Computed values

- Ti2Ni2Ga (Cmmm): HSE06 hybrid DFT density of states within about 0.2 eV of the Fermi energy 0.642 states/eV per atom
- Zn3TeS2 (I2_12_12_1), +3% biaxial strain in the (001) plane: r2SCAN meta-GGA (remark: doubtful) relative permittivity εr (electronic contribution, averaged over directions) 8.480, orientationally averaged refractive index in the long-wavelength limit 2.912
- BaZrSi2O7 (C2): r2SCAN+D3(BJ) ΔEf -3.30 eV atom⁻¹
- CsK4CuO2Se (P4/mmm): r2SCAN meta-GGA effective mass of electrons 0.77 m0
- KAgZnS2 (P2/c): DFT (PBEsol) (remark: doubtful: it relaxed to a cell whose proportions differ from the given one's by over 8%) static dielectric constant ε0 13.5
- HfSnO4 (Pnc2): DFT-LDA computed energy gap 2.99 eV
- Pb2GeSSe2 (Imm2): HSE06 hybrid DFT computed energy gap 0.79 eV
- LaTaNbCu2 (I-4m2), on the lattice of LaTaNbIr2: HSE06 hybrid DFT computed energy gap 0.00 eV
- NaLiCdO2 (P3m1), -1.5% biaxial strain in the (11-20) plane: HSE06 hybrid DFT computed minimum direct band gap 2.495 eV
- BeZnBr4 (I222): SevenNet-l3i5+D3(BJ) (machine-learned potential) V/N 27.8 Å³/atom
- Nb3WMo6 (Amm2): r2SCAN meta-GGA V/N 16.3 Å³/atom
- thallium lead iodide (R-3): DFT (PBEsol) ΔEf -0.78 eV atom⁻¹
- Cd2Sn2As2BiSb (C2): DFT-LDA V/N 30.6 Å³/atom
- ordered FrCs0.5K1.5Br3 (C2/m): r2SCAN meta-GGA crystal density 3.782 g/cc, mean distance to the closest neighbouring atom 3.424 Å, a-axis length 8.514 Å, lattice constant b 14.74 Å, c 8.701 Å, ∠(a, c) of the conventional cell 109.0 °
- TiRu2PtAl2 (Cmmm): HSE06 hybrid DFT ΔEf -1.11 eV atom⁻¹
- La3LuO6 (P3m1), +3.6% uniaxial strain along [0001]: DFT (PBEsol) computed minimum direct band gap 3.863 eV
- ordered Sn0.875Si0.125 (R3m), +1.5% biaxial strain in the (11-20) plane: HSE06 hybrid DFT strain energy per atom 4.517 meV atom⁻¹, direction-averaged in-plane stress σip (positive for tension) 1.445 GPa
- ordered Hf0.5Ti0.5Se2 (P2/m): HSE06+D3(BJ) V/N 22.0 Å³/atom
- AgAlP2Se5S (P1): rVV10 lowest Γ-point phonon frequency excluding acoustic modes (imaginary reported as negative) 37.27 1/cm
- CaYSeS (R3m), +3.6% shear strain between [0001] and [1-100]: DFT-LDA density of states within about 0.2 eV of the Fermi energy 0.336 states/eV per atom, Fermi-surface average of vF 6.483 10⁵ m/s, strain energy per atom 6.339 meV atom⁻¹, shear stress 2.607 GPa
- AgGaSe2 (Pmn21): GAM density of states within about 0.2 eV of the Fermi energy 0.062 states/eV per atom, E − E(I-42d) 73.74 meV atom⁻¹
- ordered Si0.5Ge0.5 (P4_322): HSEsol computed minimum direct band gap 0.902 eV
- Ga5C3N (P6_3mc), on the lattice of Al5C3N: DFT (PBEsol) lowest Γ-point phonon frequency excluding acoustic modes (imaginary reported as negative) 50.01 1/cm
- Ac2YTl3Te6 (C2/m): PET-MAD-S 1.6 (machine-learned potential) Hill shear modulus 16.61 GPa, VRH-averaged elastic modulus E 41.26 GPa, highest zone-center phonon frequency of the computed cell 144.1 1/cm, E_mix (ref. AcTlTe2 and YTlTe2, both R-3m) 13.86 meV atom⁻¹, polycrystalline Poisson's ratio ν (Hill average) 0.242, longitudinal wave speed cL in a polycrystal 2.665 km s⁻¹